First-principles data

Within GGA-PBEsol, cobalt hopping between interstitial positions in o-hafnium oxide (Pca2<sub>1</sub>, orthorhombic) (path: the lowest for long-range travel along one line, charge +3) (remark: a change of spin could lower the barrier; the supercell may bias an open shell's anisotropy; not checked against measurements) is found to have a slope of migration energy vs. tensile biaxial strain in the (001) plane of 54 meV/% and a dE_m/dε (uniaxial stress ∥ [100], tensile ε > 0) of 44 meV/%.